Mo₂IrRh (space group No. 139) / r2SCAN+rVV10 / volume 15 Å³ per atom
Au₂AlAsS₄ (space group No. 1) / r2SCAN (remark: doubtful: it relaxed to a cell whose proportions differ from the given one's by over 8%) / volume 25 Å³ per atom
GaAl3N2P2 (space group Pm), +1.5% uniaxial strain along [001] / LDA / volume 15 Å³ per atom
wurtzite BeS (space group P63mc) / PBEsol / volume 14 Å³ per atom
Ca₄TaNbP₆ (space group No. 5) / optB88-vdW / volume 26 Å³ per atom
NbVO₅ (space group No. 40) / PBEsol / volume 20 Å³ per atom
Pt6CdAg3 (space group Pm), +2.25% biaxial strain in the (010) plane / r2SCAN / volume 16 Å³ per atom
Cu₂In₂SeSTe₂ (space group No. 5) / r2SCAN / volume 26 Å³ per atom